{"formula": "Hf5Mo2", "sg": "I4/mmm", "xc": "PBEsol", "min. optical phonon freq. at Γ (imag. as negative) [cm^-1]": 48.15}
{"formula": "IrRh2CoAl4", "sg": "R-3m", "xc": "MACE-MPA-0 (machine-learned potential)", "min. optical phonon freq. at Γ (imag. as negative) [cm^-1]": 132.8}
{"formula": "MgNi2Zn3Si2", "sg": "P3m1, no. 156", "xc": "PET-OMat-S (machine-learned potential)", "min. optical phonon freq. at Γ (imag. as negative) [cm^-1]": 93.48}
{"formula": "Sc2H2FBr3", "sg": "P3m1, no. 156", "xc": "PET-MAD-S 1.6+D3(BJ) (machine-learned potential)", "min. optical phonon freq. at Γ (imag. as negative) [cm^-1]": 27.27}